{"formula": "LaN2", "sg": "I4/mmm, #139", "xc": "DFT (PBEsol)", "V/N [Å3/atom]": 14.0}
{"formula": "Ga2In2N3As", "sg": "Cm", "xc": "DFT (PBEsol)", "V/N [Å3/atom]": 15.9}
{"formula": "MgLu3O", "sg": "Pm-3m", "xc": "PET-OMAD-S (machine-learned potential)", "V/N [Å3/atom]": 20.0}
{"formula": "BaPtTe6", "sg": "P-1, #2", "xc": "HSE06 hybrid DFT", "V/N [Å3/atom]": 43.2}
{"formula": "WPtCu", "sg": "P4/nmm, #129", "xc": "HISS", "V/N [Å3/atom]": 14.1}
{"formula": "ZnNi2Ga", "sg": "P4/mmm, #123", "xc": "HSE06 hybrid DFT", "remark": "doubtful: it relaxed to a cell whose proportions differ from the given one's by over 8%", "V/N [Å3/atom]": 11.9}
{"formula": "TaAu", "sg": "Pmmn", "xc": "r2SCAN meta-GGA", "V/N [Å3/atom]": 17.5}
{"formula": "Cr2InB2", "sg": "Cmmm, #65", "xc": "DFT (PBEsol)", "V/N [Å3/atom]": 10.6}